First-principles data

| compound | case | functional | As–Si distance for the bond formed in the reaction, in the product [Å] | H–Si distance for the bond formed in the reaction, in the product [Å] |
|---|---|---|---|---|
| clean Si(001) 2×1 surface, four-dimer cell | reaction AsH3(g) → AsH2* + H* (dissociative adsorption) at the two atoms of one dimer (bare Si and bare Si), 1.18 nm² cell | r2SCAN+rVV10 | 2.38 | 1.49 |